DFT results

a free-standing (111) film of 2 cation layers cut from polar orthorhombic (Pca21) ZrO2, polar axis c, with 4 × (O replaced by 2 F) on each face per 46 Å² cell, faces named by its polarization as cut
functional: r²SCAN+rVV10
remark: not checked against measurements; the film left that phase as it relaxed, and what it became depends on the search; the phase may yet survive in DFT
mean M–(μ_4-O) bond distance on the face with positive bound charge: 2.25 Å
mean net Bader charge of O coordinated to 4 metal atoms at the positive polar face: -1.34 e